Simulation summary

1. MgMnTeO6 (P312): r²SCAN+U net spin moment 0.00 Bohr magnetons per atom
2. La2GeBr2 (#166): r²SCAN+rVV10 calculated direct band gap 0.66 eV